cubic KBaP (F-43m), (110) biaxial strain, ε = -1.2%
functional: GW (G₀W₀@r2SCAN)
calculated lowest direct bandgap: 2.237 eV

C7H6Cl4N2O2 (Cc)
functional: DSH
calculated lowest direct bandgap: 5.742 eV

K2SnAs2 (Ibam), -0.8% uniaxial strain along [010]
functional: hybrid DFT (HSE06)
calculated lowest direct bandgap: 1.791 eV
strain energy Es: 0.181 meV atom⁻¹
σ (uniaxial, tension positive): -0.200 GPa

chalcopyrite CdSiAs2, at 4 GPa
functional: PBEsol0
calculated lowest direct bandgap: 2.234 eV
expt.: CdSiAs2 (I-42d) at ambient pressure: band gap = 1.6 eV

trigonal InGa2Al3As6 (P3m1), uniaxial strain ∥ [11-20]: +1.6%, transverse dimensions constant
functional: DFT-PBEsol
calculated lowest direct bandgap: 0.439 eV

monoclinic C3H6S (P21/c), at 3 GPa
functional: rVV10
calculated lowest direct bandgap: 1.661 eV

triclinic C2H18CdN2O12S2 (P-1)
functional: r2SCAN+D3(BJ)
calculated lowest direct bandgap: 5.578 eV

rhombohedral CsIBr6 (R-3)
functional: DFT (r2SCAN)
calculated lowest direct bandgap: 1.982 eV